Calculated properties

formula & system & functional & remark & Ge 3d5/2 BE (vs. E_vac of the adsorbate-free surface, one-point calibration to experiment) [eV] & ΔBE(Ge 3d5/2) vs. the substrate peak [eV] \\
\hline
bare Ge(100), with buckled dimers (p(2×2)) & surface Ge atom (bonded to 3 Ge, and to N of the adsorbate; 0.4 Å below the adsorbate-free surface's top heavy atom) beside the adsorbed product of the step SiMe3(NMe2) → SiMe3* + NMe2*, coverage 0.78 per nm² & HSE06 ΔSCF on r2SCAN+rVV10 geometries & its lab check passed, but had no case like this; a 3p hole stands in for the 3d one; the product may have lower forms & 33.99 & 0.16 \\